Simulation summary

Q: What does MACE-MPA-0 (machine-learned potential) give for Mg2CuScS4 (I-42m)?
A: The C44 is 24.43 GPa, the polycrystalline Poisson's ratio ν (Hill average) is 0.371, the polycrystalline longitudinal elastic wave velocity vl is 5.532 km s⁻¹, the shear sound speed (polycrystalline) is 2.502 km s⁻¹ and the θD from elastic constants is 298.2 K.

Q: What does r²SCAN+D3(BJ) give for MoVS2Se2 (P-6m2)?
A: The C13 is 12.68 GPa, the C33 is 48.72 GPa, the C44 is 14.64 GPa, the highest spin moment of any atom is 0.996 Bohr magnetons and the polycrystalline Poisson's ratio ν (Hill average) is 0.219.

Task: estimate the r2SCAN result for La2RhIn4Si2 (I4/mmm).
Answer: bulk elastic modulus 75 GPa

Q: What does rVV10 give for TiSnTaTe6 (P3m1)?
A: The average volume per atom is 29.9 Å³ per atom.